Calculated properties

Calculations on Fe substituting for As (8-fold site) in NbAs2 (C2/m) (1 in 24) with PBEsol yield a substitution energy of 2.82 eV. Calculations on V substituting for Mo in Mo3Zn (Pm-3n) (1 in 24) with r²SCAN yield a substitution energy of -0.05 eV. With PBEsol, we obtain for a substitutional Pb impurity at the P site (site 4 of 5) in AsNb8P7 (Amm2, No. 38) (1 out of 14) a substitution energy of 4.46 eV. With r²SCAN, we obtain for Cl substituting for Te (site 1 of 5) in Ga7Te10 (R32) (1 in 20) a substitution energy of -0.05 eV. With r²SCAN+rVV10, we obtain for Ni substituting for Ta in TaTe4 (C2/c) (1 in 6) (remark: doubtful: it includes the strain energy of another functional's geometry) a substitution energy of 2.14 eV. With LDA, we obtain for Bi substituting for Pb in PbB2ZrO6 (R-3) (1 in 7) (remark: doubtful: it includes the strain energy of another functional's geometry) a substitution energy of 2.63 eV. With HSE06, we obtain for Lu substituting for Pd in PdSe2 (Pa-3) (1 in 8) (remark: doubtful: it includes the strain energy of another functional's geometry) a substitution energy of -2.82 eV. Calculations on a substitutional Fe impurity at the Ti site in half-Heusler GePtTi (F-43m, No. 216) (1 out of 8) with PBEsol yield a substitution energy of 2.99 eV. Calculations on Nb substituting for V (6-fold site) in V3Mo3B4 (C2) (1 in 9) with HSE06 (remark: doubtful: it includes the strain energy of another functional's geometry) yield a substitution energy of 0.22 eV. Calculations on a substitutional Hf impurity at the Zr site (11-fold site) in Zr6Bi2As (zirconium bismuth arsenide) (P31m, No. 157) (1 out of 18) with HSE06 yield a substitution energy of 0.45 eV. Calculations on a substitutional Se impurity at the N site (next to 1 Al, 2 Ga and 1 Sc) in ScGa2AlN4 (scandium gallium aluminum nitride) (Amm2, No. 38) (1 out of 16) with PBEsol yield a substitution energy of 2.97 eV. With r²SCAN, we obtain for a substitutional Be impurity at the Si site in hexagonal Si2Y (1 out of 16) a substitution energy of -0.78 eV. Calculations on a substitutional Ni impurity at the Co site (site 2 of 4) in TaNbW2Co8 intermetallic (P3m1, No. 156) (1 out of 24) with PET-OMat-S (machine-learned potential) yield a substitution energy of 0.06 eV. Calculations on a substitutional N impurity at the S site (site 6 of 8) in Mo2VReS8 (molybdenum vanadium rhenium sulfide) (Cm, No. 8) (1 out of 16) with r²SCAN+rVV10 yield a substitution energy of 0.90 eV. With r²SCAN, we obtain for a substitutional Zr impurity at the Y site in La2YSnN (lanthanum yttrium tin nitride) (P2/m, No. 10) (1 out of 6) a substitution energy of 0.76 eV. Calculations on a substitutional Pd impurity at the Ag site in AgAl4 intermetallic (I4/mmm, No. 139) (1 out of 5) with r²SCAN+rVV10 (remark: doubtful: it includes the strain energy of another functional's geometry) yield a substitution energy of -1.67 eV. With PBEsol, we obtain for a substitutional Ta impurity at the Ca site (8-fold site) in Ca3Ir2Si4 (calcium iridium silicide) (C2/m, No. 12) (1 out of 9) a substitution energy of 1.92 eV. With LDA, we obtain for a substitutional Te impurity at the Se site in MgS5SeZn5 (P3m1, No. 156) (1 out of 4) (remark: doubtful: it includes the strain energy of another functional's geometry) a substitution energy of 0.97 eV. With PBEsol, we obtain for Pb substituting for In in D019 Ti3In (P63/mmc) (1 in 6) a substitution energy of 0.18 eV. With HSE06, we obtain for a substitutional Co impurity at the Ni site (site 1 of 2) in CsNiF3 (cesium nickel fluoride) (R3m, No. 160) (1 out of 6) a substitution energy of -0.06 eV. With r²SCAN, we obtain for a substitutional Zn impurity at the W site in monoclinic wolframite-type CuO4W (P2/c, No. 13) (1 out of 4) (remark: not the ground state; doubtful: two programs disagree under PBEsol) a substitution energy of 8.55 eV. With PET-OMat-S (machine-learned potential), we obtain for a substitutional Sb impurity at the Te site (next to 1 Ag, 1 Cu and 2 In) in Ag3CuIn4Te8 (silver copper indium telluride) (P-4, No. 81) (1 out of 16) a substitution energy of 0.91 eV. With HSE06, we obtain for Sb substituting for Se (site 2 of 10) in a sheet of Hf3ZrTiSe10 (1 in 20) (remark: doubtful: it includes the strain energy of another functional's geometry) a substitution energy of 2.78 eV. Calculations on a substitutional Sb impurity at the Te site (site 1 of 2) in In2Li2STe3 (C2, No. 5) (1 out of 12) with N12 (remark: doubtful: it includes the strain energy of another functional's geometry) yield a substitution energy of 1.56 eV. With PBEsol, we obtain for a substitutional Si impurity at the Ge site (site 1 of 3) in La2Zn3AlGe4 (lanthanum zinc aluminum germanide) (C222, No. 21) (1 out of 12) a substitution energy of 0.17 eV. With GAM, we obtain for a substitutional Re impurity at the Zn site in chalcopyrite P2SnZn (1 out of 8) (remark: doubtful) a substitution energy of 2.11 eV. With PBEsol, we obtain for Sc substituting for Ti (next to 12 Nb and 2 Ti) in Ti3Nb13 (Amm2) (1 in 6) a substitution energy of 0.42 eV. With AM05, we obtain for a substitutional Cl impurity at the F site (site 2 of 3) in Pd2F5 (palladium fluoride) (P-1, No. 2) (1 out of 20) (remark: doubtful: it includes the strain energy of another functional's geometry) a substitution energy of 1.12 eV. Calculations on a substitutional O impurity at the N site (site 4 of 4) in YScN2 (yttrium scandium nitride) (Cmmm, No. 65) (1 out of 24) with r²SCAN yield a substitution energy of -3.26 eV. Calculations on Pt substituting for Al (site 1 of 3) in TiAl2 (Cmmm) (1 in 24) with PBEsol yield a substitution energy of -1.41 eV. Calculations on a substitutional C impurity at the P site in B8 AlP (1 out of 18) with HSE06 (remark: doubtful: it includes the strain energy of another functional's geometry) yield a substitution energy of 2.44 eV. With HSE06, we obtain for Zr substituting for Cu in CuInTe2 (I-42d) (1 in 8) (remark: doubtful: it includes the strain energy of another functional's geometry) a substitution energy of 1.50 eV.